Os4SiGe3 (R3, No. 146) by HSE → hole mass (harmonic mean over directions) 0.746 m_e, median energy of the optical transitions 4.480 eV, energy of mixing from OsGe and OsSi in the P213 structure 9.401 meV/atom
Hf2TiO6 (P42/mnm) by GGA-PBEsol → hole mass (harmonic mean over directions) 2.207 m_e, shear modulus (Hill average) 105.8 GPa, Young's modulus (Hill average) 274.3 GPa, elastic constant C11 280.3 GPa, elastic constant C12 195.7 GPa